Compound  Space group  Theory  Wavelength (dip in reflectance) [nm]  Reflectance (dip in reflectance) [%]
Ti$_3$TaRh$_2$  P4/mmm, No. 123  r2SCAN  500  47